DFT results

Q: What does LAK on r2SCAN geometries give for an O atom (bonded to 2 In and 1 Zn; 3.09 Å from the defect) at an O vacancy holding one H (charge +1; as H on metal; the missing O was bonded to 4 In; nearest metals In at 2.2 Å, In at 2.3 Å, In at 2.5 Å, In at 2.5 Å and Ga at 3.5 Å) in low-density amorphous structure of InGaZnO4 at 5.53 grams per cubic centimetre (remark: such values missed their lab check; a learned potential made the glass)?
A: The NQCC C_Q for ¹⁷O is 4.78 MHz.